Calculated properties

- RuIr (R-3m), (11-20) surface, 5.4 Å film: SevenNet-l3i5 (machine-learned potential) surface formation energy 3.16 J/m2
- B3 AlP, S substituting for P, substitution level 1/16: PW91 (remark: doubtful) M_tot per cell 0.000 μ_B, maximum local spin moment 0.000 μ_B
- CsGaS2-mC16 (C2/c), (001) surface, 5.5 Å film: PBE+D3 electron affinity χ 1.89 eV
- CrCoS2Br2, sheet: DFT-PBEsol (remark: doubtful: it includes the strain energy of another functional's geometry) E_form -0.63 eV/atom
- TaP (11-20) surface (P-6m2, No. 187), 10.0-Å-thick slab: DFT-PBE mean nearest-neighbour (NN) spacing 2.505 angstrom, slab thickness d between the centres of the outermost atoms 8.474 angstrom, smallest interatomic separation 2.468 angstrom
- Ga2AlBN2P2 (Pm, No. 6): DFT-r2SCAN bulk modulus 141 GPa
- Ga2NP (100) surface (Pmn21, No. 31), 3.5-Å-thick slab: MACE-MPA-0+D3(BJ) (machine-learned potential) surface formation energy 0.68 J/m2
- Li5TiNAs2 (P4/mmm), Sc substituting for Ti, 1 in 4: DFT-PBEsol cell parameter a 5.538 angstrom, c lattice constant 4.037 angstrom, average bond length at the dopant site (2 nearest neighbors) 2.102 angstrom, volume change per atom 2.802 %
- Sb2S3 (C2/m), sheet, 3 layers: PET-OMAD-S+D3(BJ) (machine-learned potential) cleavage energy Ecl 0.55 J/m2
- In2CS (P3m1): PET-MAD-S 1.6 (machine-learned potential) VRH shear modulus G 31.56 GPa, Young's modulus (Voigt–Reuss–Hill average) 82.54 GPa, C11 142.4 GPa, C12 51.90 GPa, C13 34.01 GPa, C33 123.2 GPa
- KLaHf2O6 (I-42m), (100) surface, 8.5 Å film: DFT-r2SCAN surface formation energy 1.30 J/m2
- PdPt3 (Pm-3m, No. 221): rSCAN calculated Eg 0.00 eV
- Pt4Bi5P3 (R3, No. 146): PET-OMat-S (machine-learned potential) cell volume per atom 22.2 A^3/atom
- hexagonal H2CdO2, neutral O self-interstitial, -1.6% biaxial strain in the (0001) plane of the ordered structure, 45-atom supercell, referenced to the pure elements: DFT (LDA) (remark: doubtful: it includes the strain energy of another functional's geometry) defect formation enthalpy ΔHf 0.34 eV
- MoReS4 (C2/m, No. 12), two-dimensional structure, layer count 2: r2SCAN+D3(BJ) calculated Eg 0.00 eV
- calcite-type CrBO3: DFT-PBEsol maximum local spin moment 2.421 μ_B
- PTeAsSe2 (Cm, No. 8), two-dimensional structure, layer count 2: HSE06@PBE (remark: doubtful) ionisation energy 4.76 eV
- PbSiN2 (P3m1, No. 156), two-dimensional structure, layer count 2: DFT (LDA) (remark: doubtful) WF 6.25 eV
- Na2MgZnAs2 (P-4m2, No. 115), neutral Na vacancy defect, referenced to the elemental phases, 24 atoms per supercell, biaxial ε∥ = -2% in (001): DFT-PBEsol defect formation enthalpy ΔHf 1.51 eV
- HfTiN2 (P4/mmm), (110) surface, 8.8 Å film: RPBE electronic density of states near the Fermi level (within about 0.2 eV) 0.517 states/eV per atom
- Sn2Ge5Si5 (P3m1, No. 156), neutral antisite Si on the Ge sublattice (site 2 of 5), 36-atom supercell, referenced to the pure elements: MACE-MPA-0 (machine-learned potential) defect formation enthalpy ΔHf 0.14 eV
- Zn2SSe (R3m, No. 160), Sb substituting for Zn (next to 3 S and 1 Se), substitution level 1/14: HSE06@PBE calculated largest gap near EF 1.291 eV, calculated HOMO-LUMO gap 0.925 eV, M_tot per cell 1 μ_B, maximum local spin moment 0.253 μ_B
- Ga4C3 (R-3m, No. 166): DFT-PBE (remark: doubtful: it includes the strain energy of another functional's geometry) E_form 0.55 eV/atom
- HfTiO4 (010) surface (P21212, No. 18), 5.1-Å-thick slab: DFT-PBE ionisation energy 6.72 eV
- rammelsbergite (NiAs2) (Pnnm, No. 58), (100) slab, 7.0-Å-thick slab: DFT-r2SCAN WF 4.91 eV
- dhcp Al (P63/mmc), (0001) surface, 7.1 Å film: DFT-PBEsol (remark: doubtful) WF 3.84 eV; vs observed: Al (fcc, Fm-3m): work function 4.08 eV
- Cd2PCl, thin film exposing the (11-20) face, thickness: approx. 9 Å, indexing: ordered cell, substitution: As for outermost P: DFT-PBE calculated minimum direct band gap 0.746 eV
- TaWS4 (Cm): optB86b-vdW electronic density of states near the Fermi level (within about 0.2 eV) 0.416 states/eV per atom
- D03 Ta3W: DFT-PBEsol electronic density of states near the Fermi level (within about 0.4 eV) 1.004 states/eV per atom, direction-averaged ωp 8.525 eV, directionally averaged resistivity–mean free path product 4.905 10⁻¹⁶ Ω m², mixing energy relative to W and Ta in the Im-3m structure -42.86 meV/atom
- AgInTe2 (110) surface (I-42d, No. 122), 6.8-Å-thick slab: DFT-PBEsol surface formation energy 0.29 J/m2
- MgIn5, thin film exposing the (10-10) face, ~10 Å slab cut parallel to {11-20} of the hexagonal parent structure, with Al occupying the outermost In sites: DFT-PBE calculated Eg 0.00 eV
- NbW2Si6 (100) surface (C2/m, No. 12), 4.0-Å-thick slab: DFT-PBE electronic density of states near the Fermi level (within about 0.2 eV) 0.940 states/eV per atom